2H-zinc selenide, Be atom occupying a Zn lattice site (BeZn), 1 in 24 / mBEEF (remark: doubtful: it includes the strain energy of another functional's geometry) / energy of substitution -0.10 eV
intermetallic CrIr7 (Fm-3m, cubic), Ni atom occupying a Cr lattice site (NiCr), 1 in 4 / r²SCAN (remark: doubtful) / energy of substitution 0.97 eV
MgAuBiTe3 (P21/m), Cd substituting for Mg, 1 in 4 / GGA-PBEsol / energy of substitution 0.88 eV
scandium nickel gallium germanide (Sc2Ni4GaGe3) (P-4m2, tetragonal), In atom occupying a Ge lattice site (InGe) (4-fold site), 1 in 12 / r²SCAN-L (remark: doubtful: it includes the strain energy of another functional's geometry) / energy of substitution 0.87 eV
intermetallic PdAuNiSn2 (P3m1, trigonal), Bi atom occupying a Sn lattice site (BiSn) (next to 3 Ni and 3 Pd), 1 in 12 / AM05 (remark: doubtful: it includes the strain energy of another functional's geometry) / energy of substitution 1.02 eV
zirconium copper gallium germanide (ZrCuGaGe) (P4/nmm, tetragonal), Li atom occupying a Cu lattice site (LiCu), 1 in 8 / HSE / energy of substitution -0.07 eV
iridium cobalt copper silicide (IrCoCuSi) (F-43m, cubic), Pd atom occupying a Cu lattice site (PdCu), 1 in 8 / PET-OMAD-S (machine-learned potential) / energy of substitution 0.75 eV
B1 aluminum nitride, Ag atom occupying an Al lattice site (AgAl), 1 in 27 / HSE / energy of substitution 8.89 eV
Mg2Zn4Se3Te3 (Cm, monoclinic), I atom occupying a Te lattice site (ITe) (next to 4 Zn), 1 in 9 / DFT-LDA (remark: doubtful: it includes the strain energy of another functional's geometry) / energy of substitution 0.75 eV
thallium palladium fluoride (TlPdF3) (Pm-3m, cubic), In atom occupying a Tl lattice site (InTl), 1 in 8 / HSE / energy of substitution 0.52 eV
CoTeBr (Cm, monoclinic), Cl atom occupying a Te lattice site (ClTe), 1 in 12 / PET-OMat-S (machine-learned potential) (remark: doubtful: it includes the strain energy of another functional's geometry) / energy of substitution 0.10 eV
Mo3Te4 (R-3), S substituting for Te (3-fold site), 1 in 16 / GGA-PBEsol / energy of substitution -0.73 eV
lanthanum nickel indium sulfide (La3NiInS7) (P63, hexagonal), Sb atom occupying a S lattice site (SbS) (site 1 of 3), 1 in 14 / DFT-LDA (remark: not the ground state; doubtful: it includes the strain energy of another functional's geometry) / energy of substitution 4.11 eV
ordered In0.5Ga0.5S0.5Te0.5 (P-6m2, hexagonal), I atom occupying a Te lattice site (ITe), 1 in 8 / HSE06+D3(BJ) (remark: doubtful: it includes the strain energy of another functional's geometry) / energy of substitution 0.25 eV
GaBNP, In substituting for Ga in a sheet, 1 in 8 / optPBE-vdW (remark: doubtful: it includes the strain energy of another functional's geometry) / energy of substitution 0.96 eV
MoSSe (P3m1, trigonal), I atom occupying a Se lattice site (ISe) (site 3 of 3), 1 in 12 / rev-vdW-DF2 / energy of substitution 1.54 eV
lithium zinc phosphate (LiZnPO4) (I-4, tetragonal), Ge atom occupying a P lattice site (GeP), 1 in 5 / SevenNet-0+D3(BJ) (machine-learned potential) / energy of substitution 4.61 eV
In4NP2As (Pm, monoclinic), Se atom occupying an As lattice site (SeAs), 1 in 4 / r²SCAN+rVV10 / energy of substitution -0.97 eV
intermetallic YScCu2Ga2 (P-3m1, trigonal), Ta atom occupying a Sc lattice site (TaSc), 1 in 6 / r²SCAN / energy of substitution 1.48 eV
RuAl2 (Fddd), Na substituting for Al, 1 in 32 / BEEF-vdW (remark: doubtful: it includes the strain energy of another functional's geometry) / energy of substitution 3.77 eV
titanium gallium silicide (Ti6GaSi) (P-6m2, hexagonal), As atom occupying a Si lattice site (AsSi), 1 in 6 / DFT-LDA (remark: doubtful: it includes the strain energy of another functional's geometry) / energy of substitution -0.22 eV
intermetallic CoPt3 (Pm-3m, cubic), Au atom occupying a Pt lattice site (AuPt), 1 in 24 / GGA-PBEsol / energy of substitution 0.59 eV
ordered Mg0.25Hg0.75S (P-43m, cubic), P atom occupying a S lattice site (PS), 1 in 32 / r²SCAN / energy of substitution 2.06 eV
francium copper arsenide (Fr3Cu3As2) (R-3m, rhombohedral), Te atom occupying an As lattice site (TeAs), 1 in 8 / HSE (remark: doubtful) / energy of substitution 0.39 eV
Cs2RbAlCl6 (Fm-3m), Ba substituting for Rb, 1 in 4 / DFT-LDA (remark: doubtful: it includes the strain energy of another functional's geometry) / energy of substitution 0.85 eV
lead tin telluride (Pb6SnTe7) (R-3, rhombohedral), Bi atom occupying a Te lattice site (BiTe) (next to 5 Pb and 1 Sn), 1 in 14 / GGA-PBEsol (remark: doubtful) / energy of substitution 1.20 eV
delafossite PdCoO2 (R-3m, rhombohedral), Li atom occupying a Co lattice site (LiCo), 1 in 7 / r²SCAN / energy of substitution -0.06 eV
V2GaC (P63/mmc), Ni substituting for Ga, 1 in 8 / r²SCAN / energy of substitution 0.94 eV
ordered Mg0.5Cd0.5In2O4 (C2/m, monoclinic), Ge atom occupying an In lattice site (GeIn) (6-fold site), 1 in 8 / GGA-PBEsol / energy of substitution 0.17 eV
intermetallic YPd2Al (P63/mmc, hexagonal), Ni atom occupying an Al lattice site (NiAl), 1 in 8 / r²SCAN+rVV10 (remark: doubtful) / energy of substitution 1.59 eV
SbSeCl (R-3m), Sn substituting for Sb, 1 in 8 / DFT-LDA (remark: doubtful: it includes the strain energy of another functional's geometry) / energy of substitution -0.09 eV
intermetallic Y2Au3Zn4Al (P-4m2, tetragonal), Ag atom occupying a Zn lattice site (AgZn) (site 3 of 3), 1 in 16 / GGA-PBEsol (remark: doubtful) / energy of substitution 0.45 eV